| Formula | Functional | Remark | Result |
|---|---|---|---|
| P63/mmc Ru(0001) on P41212 Ti5Si4(001) | r2SCAN+rVV10 | - | work of separation 4.28 J m-2; shortest nearest-neighbour distance across the interface 2.27 angstrom; work function difference (Ru minus Ti5Si4) 0.809 eV |
| hexagonal titanium(0001)/rhombohedral antimony telluride (0001) | r2SCAN+rVV10 | this method failed a lab check: work of separation | work of separation 2.27 J m-2 |
| hexagonal tungsten mononitride (10-10)/cubic calcium telluride (100) | r2SCAN+rVV10 | this method failed a lab check: work of separation | work of separation 0.567 J m-2 |
| cubic zinc gallate (111)/cubic cuprous oxide (111), fit 2 | r2SCAN+rVV10 | - | work of separation 1.78 J m-2; shortest nearest-neighbour distance across the interface 1.87 angstrom; interfacial dipole shift -0.601 eV |
| rhombohedral RbLuS2(10-14)/tetragonal Sm2O2Te(103) | r2SCAN+rVV10 | - | work of separation 1.24 J m-2; shortest nearest-neighbour distance across the interface 2.15 angstrom; interfacial dipole shift -0.626 eV |
| orthorhombic Ba3GeO(010)/orthorhombic silicon disulfide (010) | r2SCAN+rVV10 | - | work of separation 0.374 J m-2; shortest nearest-neighbour distance across the interface 3.27 angstrom; interfacial dipole shift -1.54 eV |
| hexagonal neodymium(0001)/cubic calcium oxide (100) | r2SCAN+rVV10 | this method failed a lab check: work of separation | work of separation 0.932 J m-2 |
| cubic perovskite-structured potassium magnesium fluoride (110)–titanium(0001) interface | r2SCAN+rVV10 | this method failed a lab check: a work of adhesion's change between two substrates | work of separation 1.09 J m-2; min(W_sep, 2γ_metal) 1.09 J m-2; angle of contact 123 ° |